First-principles data

According to rev-vdW-DF2, Cu(iPr-amd) adsorbed on Al/Cu-terminated θ-CuAl2(101) (iPr-amd: N,N'-diisopropylacetamidinate) has a longest C-N bond length within the adsorbate of 1.51 Å.